Relaxed structures from a DFT study of Sn on Ga's site at the threading edge (a-type) dislocation in GaN (P63mc)

They can include metastable forms and reference structures, such as a clean host or a free molecule. Learned potentials proposed many of the starting structures, and made any amorphous part.

The defect in the dipole's cell (Ga339N340Sn, net moment 1 μB), relaxed in r2SCAN:
680
Lattice="27.1075 0 -0.0001 1.6682 27.6389 -0.0003 0 0 10.3674" pbc="T T T"
Ga 19.446 0.174 0
Ga 16.055 0.328 0.001
Ga 17.325 22.622 0.006
Ga 22.817 25.047 0.009
Ga 19.311 25.181 0.015
Ga 26.292 25.263 0.002
Ga 21.25 19.34 0.081
N 18.035 8.44 1.942
N 21.161 8.378 1.943
N 24.296 8.407 1.942
N 27.407 8.528 1.941
N 14.945 8.583 1.941
N 3.335 8.747 1.933
N 11.93 8.8 1.93
N 6.159 9.154 1.886
N 9.115 9.188 1.881
N 19.645 11.192 1.934
N 22.707 11.164 1.933
N 16.612 11.333 1.935
N 25.759 11.258 1.934
N 1.654 11.47 1.933
N 13.621 11.544 1.932
N 4.586 11.781 1.918
N 10.689 11.823 1.916
N 7.634 11.923 1.912
N 21.185 13.937 1.922
N 24.214 13.977 1.924
N 18.177 14.075 1.927
N 27.199 14.196 1.93
N 15.2 14.301 1.932
N 3.057 14.468 1.93
N 12.225 14.524 1.928
N 6.097 14.629 1.927
N 9.179 14.645 1.927
N 22.702 16.668 1.906
N 19.717 16.788 1.916
N 25.658 16.902 1.923
N 16.767 17.057 1.93
N 1.516 17.182 1.934
N 4.556 17.349 1.935
N 13.772 17.256 1.933
N 7.639 17.414 1.935
N 10.725 17.382 1.935
N 21.277 19.504 1.911
N 24.084 19.566 1.896
N 18.404 19.801 1.923
N 27.005 19.887 1.934
N 15.394 19.983 1.935
N 2.955 20.059 1.939
N 12.319 20.111 1.94
N 6.068 20.152 1.941
N 9.201 20.17 1.941
N 24.961 22.483 1.945
N 28.239 22.692 1.946
N 4.378 22.831 1.949
N 7.615 22.899 1.95
N 19.449 0.151 1.968
N 22.801 0.153 1.967
N 16.05 0.312 1.964
N 26.216 0.321 1.962
N 2.52 0.51 1.961
N 12.66 0.501 1.963
N 5.915 0.677 1.966
N 9.274 0.676 1.966
N 17.82 2.92 1.96
N 21.133 2.87 1.959
N 24.453 2.914 1.959
N 0.723 3.06 1.959
N 14.459 3.071 1.96
N 4.142 3.256 1.964
N 11.057 3.271 1.964
N 7.602 3.455 1.978
N 19.52 5.623 1.953
N 22.771 5.614 1.952
N 16.257 5.711 1.955
N 26.045 5.684 1.954
N 2.267 5.842 1.958
N 12.944 5.878 1.958
N 5.685 6.114 1.969
N 9.532 6.153 1.968
N 20.552 22.455 1.988
N 17.322 22.612 1.958
N 14.074 22.786 1.95
N 10.844 22.883 1.95
N 22.793 24.991 1.983
N 19.296 25.199 1.973
N 26.286 25.22 1.966
N 2.585 25.42 1.958
N 15.906 25.381 1.96
N 12.56 25.549 1.959
N 5.937 25.568 1.958
N 9.251 25.617 1.958
Ga 19.468 2.008 2.589
Ga 22.796 2.011 2.589
Ga 16.105 2.15 2.589
Ga 26.172 2.158 2.59
Ga 2.471 2.346 2.592
Ga 12.718 2.341 2.592
Ga 5.902 2.532 2.595
Ga 9.301 2.534 2.595
Ga 21.142 4.715 2.587
Ga 17.868 4.766 2.587
Ga 24.422 4.758 2.587
Ga 0.638 4.893 2.588
Ga 14.559 4.908 2.587
Ga 4.031 5.088 2.594
Ga 11.177 5.109 2.592
Ga 7.597 5.317 2.631
Ga 19.579 7.465 2.588
Ga 22.737 7.455 2.588
Ga 25.893 7.522 2.588
Ga 16.439 7.551 2.588
Ga 1.906 7.663 2.59
Ga 13.344 7.7 2.588
Ga 4.932 7.875 2.59
Ga 10.341 7.909 2.588
Ga 21.168 10.213 2.586
Ga 24.26 10.241 2.587
Ga 18.087 10.277 2.587
Ga 15.048 10.425 2.586
Ga 27.326 10.364 2.587
Ga 3.226 10.584 2.584
Ga 12.056 10.638 2.582
Ga 6.143 10.946 2.583
Ga 9.14 10.973 2.581
Ga 19.645 13.018 2.582
Ga 22.709 12.987 2.582
Ga 25.763 13.084 2.584
Ga 16.625 13.171 2.582
Ga 1.654 13.307 2.583
Ga 13.643 13.387 2.582
Ga 4.618 13.592 2.585
Ga 10.673 13.632 2.584
Ga 7.643 13.72 2.584
Ga 21.179 15.748 2.573
Ga 24.234 15.788 2.579
Ga 18.172 15.905 2.575
Ga 27.219 16.025 2.583
Ga 15.209 16.145 2.581
Ga 3.082 16.293 2.586
Ga 12.217 16.349 2.585
Ga 6.114 16.445 2.586
Ga 9.176 16.462 2.586
Ga 22.665 18.468 2.555
Ga 19.776 18.626 2.554
Ga 25.636 18.712 2.584
Ga 16.844 18.903 2.579
Ga 1.48 19.013 2.587
Ga 13.823 19.09 2.584
Ga 4.537 19.176 2.587
Ga 7.64 19.24 2.586
Ga 10.746 19.21 2.586
Ga 18.921 21.595 2.556
Ga 26.709 21.697 2.587
Ga 15.648 21.805 2.574
Ga 2.8 21.882 2.584
Ga 12.433 21.941 2.583
Ga 6.016 21.981 2.585
Ga 9.226 22.001 2.585
Ga 20.96 24.195 2.589
Ga 24.616 24.293 2.598
Ga 17.546 24.436 2.58
Ga 28.049 24.512 2.588
Ga 14.192 24.617 2.584
Ga 4.298 24.661 2.586
Ga 7.605 24.734 2.586
Ga 10.89 24.719 2.586
Ga 22.786 26.882 2.59
Ga 19.375 27.03 2.585
Ga 26.217 27.059 2.59
Ga 15.98 27.216 2.588
Ga 2.525 27.251 2.59
Ga 5.917 27.409 2.589
Ga 12.601 27.392 2.589
Ga 9.262 27.462 2.589
Ga 7.647 8.439 2.712
Ga 23.737 21.23 2.704
N 21.143 4.729 4.546
N 17.871 4.78 4.546
N 24.421 4.775 4.545
N 0.633 4.916 4.546
N 14.566 4.926 4.547
N 16.449 7.545 4.533
N 19.582 7.464 4.535
N 22.736 7.455 4.535
N 25.887 7.521 4.533
N 1.889 7.655 4.528
N 13.366 7.687 4.527
N 4.901 7.851 4.519
N 10.379 7.881 4.516
N 7.652 8.145 4.505
N 21.168 10.203 4.528
N 24.265 10.231 4.528
N 18.083 10.263 4.528
N 27.334 10.348 4.527
N 15.042 10.405 4.527
N 3.237 10.565 4.523
N 12.049 10.617 4.521
N 6.161 10.901 4.501
N 9.128 10.931 4.498
N 19.637 13 4.52
N 22.714 12.972 4.52
N 16.61 13.148 4.522
N 25.78 13.066 4.522
N 1.674 13.286 4.524
N 13.628 13.363 4.524
N 4.637 13.568 4.517
N 10.659 13.608 4.516
N 7.645 13.698 4.512
N 21.177 15.721 4.506
N 24.255 15.765 4.509
N 18.153 15.877 4.512
N 27.234 16.007 4.521
N 15.196 16.121 4.524
N 3.097 16.274 4.525
N 12.205 16.33 4.524
N 6.12 16.43 4.523
N 9.172 16.447 4.523
N 22.712 18.416 4.472
N 19.741 18.57 4.483
N 25.625 18.706 4.514
N 16.844 18.879 4.522
N 1.477 18.999 4.53
N 13.822 19.074 4.53
N 4.538 19.167 4.531
N 7.639 19.233 4.532
N 10.745 19.2 4.532
N 23.529 21.316 4.542
N 18.898 21.585 4.535
N 26.672 21.703 4.545
N 15.651 21.803 4.539
N 2.791 21.887 4.542
N 12.436 21.942 4.541
N 6.013 21.986 4.541
N 9.226 22.004 4.541
N 14.193 24.636 4.55
N 4.295 24.681 4.549
N 7.604 24.749 4.548
N 10.89 24.734 4.548
N 19.467 2.029 4.555
N 22.799 2.034 4.553
N 16.106 2.177 4.552
N 26.174 2.19 4.551
N 2.472 2.379 4.554
N 12.717 2.371 4.556
N 5.903 2.555 4.564
N 9.3 2.556 4.564
N 4.027 5.116 4.556
N 11.182 5.133 4.556
N 7.6 5.327 4.589
N 20.982 24.243 4.567
N 24.614 24.319 4.564
N 17.548 24.463 4.553
N 28.043 24.534 4.552
N 22.789 26.905 4.565
N 19.379 27.063 4.555
N 26.218 27.092 4.555
N 15.979 27.247 4.554
N 2.525 27.284 4.552
N 5.918 27.435 4.554
N 12.599 27.416 4.555
N 9.262 27.483 4.555
Ga 19.446 0.179 5.183
Ga 22.804 0.184 5.181
Ga 16.047 0.342 5.185
Ga 26.218 0.358 5.182
Ga 2.522 0.544 5.182
Ga 12.658 0.531 5.182
Ga 5.917 0.699 5.181
Ga 9.275 0.696 5.181
Ga 17.818 2.943 5.179
Ga 21.133 2.89 5.179
Ga 24.455 2.94 5.178
Ga 0.724 3.092 5.179
Ga 14.46 3.099 5.179
Ga 4.143 3.291 5.179
Ga 11.057 3.304 5.178
Ga 7.603 3.465 5.18
Ga 19.521 5.633 5.176
Ga 22.771 5.624 5.176
Ga 16.261 5.721 5.174
Ga 26.042 5.698 5.174
Ga 2.261 5.856 5.171
Ga 12.951 5.889 5.168
Ga 5.688 6.14 5.167
Ga 9.529 6.183 5.164
Ga 18.037 8.432 5.177
Ga 21.161 8.375 5.177
Ga 24.295 8.402 5.177
Ga 27.405 8.517 5.178
Ga 14.95 8.569 5.177
Ga 3.33 8.727 5.177
Ga 11.941 8.778 5.175
Ga 6.195 9.098 5.157
Ga 9.089 9.133 5.153
Ga 19.64 11.178 5.177
Ga 22.709 11.152 5.177
Ga 25.768 11.242 5.178
Ga 16.604 11.315 5.176
Ga 1.666 11.45 5.176
Ga 13.614 11.521 5.173
Ga 4.609 11.753 5.171
Ga 10.672 11.795 5.17
Ga 7.637 11.899 5.169
Ga 21.181 13.918 5.175
Ga 24.225 13.958 5.177
Ga 18.164 14.054 5.175
Ga 27.216 14.176 5.175
Ga 15.186 14.278 5.173
Ga 3.078 14.445 5.176
Ga 12.21 14.502 5.175
Ga 6.108 14.612 5.175
Ga 9.175 14.629 5.175
Ga 22.709 16.635 5.173
Ga 19.705 16.749 5.172
Ga 25.667 16.888 5.173
Ga 16.758 17.035 5.172
Ga 1.53 17.16 5.177
Ga 13.764 17.236 5.177
Ga 4.565 17.335 5.179
Ga 7.642 17.404 5.178
Ga 10.721 17.369 5.178
Ga 24.047 19.584 5.161
Ga 18.428 19.768 5.177
Ga 26.991 19.872 5.177
Ga 15.407 19.967 5.18
Ga 2.951 20.05 5.18
Ga 6.069 20.149 5.18
Ga 12.324 20.103 5.18
Ga 9.203 20.166 5.18
Ga 24.913 22.477 5.165
Ga 17.318 22.627 5.179
Ga 28.225 22.7 5.174
Ga 4.376 22.842 5.179
Ga 14.082 22.793 5.179
Ga 7.617 22.908 5.179
Ga 10.848 22.891 5.179
Ga 22.796 25.028 5.192
Ga 19.285 25.237 5.195
Ga 26.285 25.256 5.184
Ga 15.906 25.407 5.183
Ga 2.585 25.45 5.181
Ga 5.939 25.59 5.18
Ga 9.253 25.634 5.18
Ga 12.562 25.568 5.18
Ga 21.272 19.24 5.302
Ga 20.429 22.538 5.3
N 16.049 0.313 7.149
N 26.216 0.321 7.145
N 2.52 0.51 7.144
N 12.659 0.502 7.147
N 5.915 0.677 7.15
N 17.82 2.921 7.144
N 21.133 2.87 7.143
N 24.453 2.914 7.143
N 0.723 3.06 7.143
N 14.459 3.072 7.144
N 4.142 3.256 7.147
N 11.056 3.272 7.148
N 19.52 5.623 7.136
N 22.771 5.614 7.136
N 16.257 5.711 7.138
N 26.045 5.684 7.138
N 2.267 5.842 7.142
N 12.943 5.879 7.141
N 18.035 8.44 7.126
N 21.162 8.379 7.126
N 24.296 8.407 7.126
N 27.407 8.528 7.125
N 14.945 8.584 7.124
N 3.335 8.747 7.117
N 11.93 8.8 7.114
N 6.159 9.154 7.069
N 9.115 9.188 7.064
N 19.645 11.193 7.117
N 22.707 11.165 7.117
N 16.612 11.334 7.118
N 25.759 11.258 7.118
N 1.654 11.47 7.117
N 13.621 11.543 7.116
N 4.586 11.781 7.102
N 10.689 11.823 7.1
N 7.634 11.923 7.096
N 21.184 13.938 7.106
N 24.213 13.979 7.109
N 18.178 14.078 7.111
N 27.199 14.196 7.114
N 15.2 14.3 7.115
N 3.057 14.468 7.113
N 12.225 14.524 7.112
N 6.097 14.629 7.111
N 9.179 14.645 7.11
N 22.701 16.674 7.091
N 19.718 16.794 7.098
N 25.658 16.901 7.107
N 16.765 17.055 7.112
N 1.516 17.181 7.117
N 4.556 17.349 7.118
N 13.772 17.256 7.117
N 7.639 17.414 7.118
N 10.725 17.382 7.118
N 21.278 19.526 7.096
N 24.086 19.558 7.081
N 18.398 19.793 7.1
N 27.005 19.887 7.118
N 15.392 19.984 7.119
N 2.955 20.059 7.122
N 12.318 20.111 7.123
N 6.068 20.152 7.124
N 9.2 20.17 7.125
N 20.514 22.456 7.141
N 24.968 22.487 7.123
N 17.304 22.616 7.128
N 28.241 22.693 7.13
N 4.379 22.831 7.132
N 14.07 22.787 7.133
N 7.615 22.899 7.133
N 10.843 22.884 7.133
N 26.287 25.221 7.149
N 2.586 25.42 7.141
N 15.904 25.382 7.145
N 12.56 25.55 7.142
N 5.937 25.568 7.141
N 9.25 25.617 7.142
N 19.448 0.151 7.152
N 22.801 0.153 7.15
N 9.273 0.677 7.15
N 7.602 3.456 7.161
N 5.685 6.114 7.153
N 9.532 6.153 7.152
N 22.794 24.99 7.163
N 19.29 25.207 7.156
Ga 19.773 18.633 7.747
Ga 18.882 21.587 7.733
Ga 19.468 2.008 7.773
Ga 22.796 2.011 7.772
Ga 16.105 2.151 7.775
Ga 26.172 2.158 7.773
Ga 2.471 2.346 7.776
Ga 12.717 2.342 7.776
Ga 5.901 2.532 7.779
Ga 9.301 2.534 7.778
Ga 21.142 4.715 7.771
Ga 17.868 4.766 7.771
Ga 24.422 4.758 7.771
Ga 0.638 4.893 7.772
Ga 14.559 4.908 7.771
Ga 4.031 5.088 7.778
Ga 11.177 5.109 7.776
Ga 7.597 5.317 7.814
Ga 19.579 7.465 7.771
Ga 22.737 7.455 7.771
Ga 25.893 7.522 7.772
Ga 16.439 7.551 7.772
Ga 1.906 7.663 7.774
Ga 13.344 7.7 7.772
Ga 4.932 7.875 7.774
Ga 10.341 7.909 7.771
Ga 21.168 10.213 7.77
Ga 24.26 10.241 7.771
Ga 18.087 10.278 7.77
Ga 15.048 10.426 7.769
Ga 27.325 10.365 7.771
Ga 3.226 10.584 7.768
Ga 12.056 10.638 7.766
Ga 6.143 10.946 7.767
Ga 9.14 10.972 7.765
Ga 19.645 13.019 7.766
Ga 22.708 12.988 7.766
Ga 25.763 13.085 7.768
Ga 16.626 13.172 7.766
Ga 1.654 13.307 7.767
Ga 13.643 13.386 7.765
Ga 4.618 13.592 7.769
Ga 10.673 13.632 7.768
Ga 7.643 13.72 7.768
Ga 21.178 15.75 7.758
Ga 24.232 15.79 7.765
Ga 18.173 15.908 7.761
Ga 27.219 16.025 7.767
Ga 15.208 16.143 7.764
Ga 3.082 16.293 7.769
Ga 12.216 16.349 7.769
Ga 6.114 16.444 7.77
Ga 9.176 16.461 7.77
Ga 22.664 18.473 7.751
Ga 25.639 18.709 7.769
Ga 16.839 18.898 7.761
Ga 1.48 19.013 7.77
Ga 13.82 19.09 7.768
Ga 4.537 19.176 7.77
Ga 7.639 19.24 7.77
Ga 10.745 19.21 7.769
Ga 26.712 21.698 7.766
Ga 15.64 21.806 7.764
Ga 2.801 21.882 7.767
Ga 12.43 21.941 7.767
Ga 6.016 21.981 7.768
Ga 9.225 22.001 7.768
Ga 20.964 24.201 7.757
Ga 24.619 24.295 7.777
Ga 17.543 24.435 7.766
Ga 28.05 24.512 7.77
Ga 14.19 24.618 7.768
Ga 4.298 24.661 7.769
Ga 7.605 24.734 7.77
Ga 10.889 24.719 7.77
Ga 22.787 26.883 7.771
Ga 19.375 27.031 7.78
Ga 26.217 27.06 7.772
Ga 15.979 27.216 7.773
Ga 2.525 27.251 7.773
Ga 5.917 27.409 7.773
Ga 12.601 27.393 7.772
Ga 9.262 27.462 7.773
Ga 7.647 8.439 7.896
Ga 23.743 21.233 7.851
N 19.466 2.026 9.738
N 22.8 2.037 9.737
N 16.11 2.168 9.737
N 26.175 2.192 9.734
N 2.472 2.38 9.738
N 12.719 2.369 9.739
N 5.903 2.556 9.748
N 9.3 2.555 9.748
N 21.143 4.728 9.729
N 17.871 4.779 9.73
N 24.421 4.776 9.729
N 0.634 4.917 9.73
N 14.567 4.923 9.731
N 4.027 5.116 9.739
N 11.182 5.132 9.739
N 16.449 7.544 9.716
N 19.582 7.463 9.719
N 22.736 7.455 9.719
N 25.887 7.522 9.717
N 1.889 7.656 9.712
N 13.366 7.685 9.711
N 4.901 7.851 9.702
N 10.379 7.88 9.699
N 7.652 8.145 9.689
N 21.168 10.203 9.712
N 24.264 10.232 9.712
N 18.083 10.262 9.712
N 15.042 10.404 9.711
N 27.333 10.35 9.711
N 3.237 10.566 9.707
N 12.049 10.616 9.705
N 6.16 10.902 9.684
N 9.128 10.931 9.681
N 19.638 13 9.704
N 22.714 12.973 9.704
N 16.61 13.146 9.706
N 25.777 13.069 9.706
N 1.672 13.287 9.708
N 13.626 13.361 9.707
N 4.636 13.568 9.7
N 10.658 13.607 9.699
N 7.644 13.698 9.696
N 21.176 15.724 9.69
N 24.246 15.774 9.695
N 18.153 15.875 9.697
N 27.23 16.011 9.705
N 15.191 16.115 9.707
N 3.095 16.274 9.708
N 12.203 16.329 9.708
N 6.119 16.429 9.707
N 9.171 16.446 9.707
N 22.692 18.437 9.662
N 19.728 18.561 9.669
N 25.617 18.715 9.699
N 16.822 18.862 9.703
N 1.475 18.999 9.713
N 13.814 19.073 9.714
N 4.536 19.166 9.715
N 7.638 19.233 9.715
N 10.742 19.2 9.715
N 23.552 21.345 9.704
N 18.81 21.548 9.695
N 26.675 21.705 9.727
N 15.642 21.804 9.727
N 2.791 21.886 9.725
N 12.432 21.942 9.725
N 6.013 21.986 9.725
N 9.225 22.005 9.725
N 21.034 24.231 9.735
N 24.625 24.327 9.747
N 17.554 24.455 9.738
N 28.046 24.535 9.735
N 14.194 24.636 9.734
N 4.296 24.681 9.733
N 7.604 24.75 9.732
N 10.89 24.734 9.732
N 22.796 26.914 9.747
N 19.389 27.033 9.747
N 26.221 27.097 9.738
N 15.982 27.243 9.738
N 2.526 27.285 9.736
N 5.919 27.435 9.738
N 12.6 27.416 9.739
N 9.262 27.483 9.739
N 7.6 5.327 9.773
Ga 9.53 6.182 10.348
Ga 6.194 9.098 10.34
Ga 9.089 9.132 10.337
Ga 24.037 19.589 10.348
Ga 22.809 0.19 10.365
Ga 26.221 0.36 10.366
Ga 2.523 0.545 10.365
Ga 12.66 0.529 10.366
Ga 5.917 0.699 10.365
Ga 9.275 0.696 10.365
Ga 17.819 2.941 10.363
Ga 21.132 2.889 10.362
Ga 24.456 2.942 10.362
Ga 0.724 3.093 10.363
Ga 14.462 3.094 10.362
Ga 4.143 3.291 10.363
Ga 11.058 3.303 10.362
Ga 7.604 3.465 10.364
Ga 19.521 5.632 10.36
Ga 22.77 5.624 10.36
Ga 16.262 5.72 10.357
Ga 26.042 5.699 10.358
Ga 2.261 5.857 10.354
Ga 12.952 5.887 10.352
Ga 5.688 6.14 10.35
Ga 18.037 8.432 10.361
Ga 21.161 8.375 10.361
Ga 24.295 8.403 10.361
Ga 27.404 8.518 10.362
Ga 14.95 8.568 10.36
Ga 3.329 8.728 10.361
Ga 11.941 8.776 10.358
Ga 19.64 11.179 10.36
Ga 22.709 11.153 10.361
Ga 25.767 11.245 10.361
Ga 16.603 11.314 10.36
Ga 1.666 11.451 10.359
Ga 13.613 11.52 10.357
Ga 4.609 11.753 10.355
Ga 10.672 11.795 10.354
Ga 7.637 11.899 10.352
Ga 21.181 13.921 10.358
Ga 24.221 13.965 10.36
Ga 18.164 14.053 10.358
Ga 27.214 14.178 10.359
Ga 15.185 14.275 10.357
Ga 3.077 14.445 10.36
Ga 12.209 14.501 10.359
Ga 6.107 14.612 10.359
Ga 9.174 14.629 10.358
Ga 22.697 16.656 10.356
Ga 19.707 16.755 10.357
Ga 25.661 16.892 10.358
Ga 16.753 17.026 10.357
Ga 1.528 17.161 10.361
Ga 13.763 17.235 10.36
Ga 4.564 17.335 10.363
Ga 7.641 17.404 10.362
Ga 10.72 17.368 10.362
Ga 18.398 19.748 10.357
Ga 26.99 19.872 10.363
Ga 2.95 20.05 10.364
Ga 15.399 19.967 10.362
Ga 6.068 20.149 10.364
Ga 12.32 20.103 10.364
Ga 9.201 20.166 10.363
Sn 20.825 22.173 10.353
Ga 24.94 22.495 10.357
Ga 28.23 22.702 10.36
Ga 4.376 22.842 10.363
Ga 14.079 22.793 10.363
Ga 7.616 22.908 10.363
Ga 10.846 22.891 10.363
Ga 15.912 25.403 10.365
Ga 2.587 25.451 10.365
Ga 5.939 25.59 10.364
Ga 9.253 25.634 10.364
Ga 12.563 25.568 10.364
